{"compound": "Ga6AlBN4As4", "space_group": "P1", "method": "DFT (r2SCAN)", "mean distance from Al to its nearest neighbour [Å]": 1.857}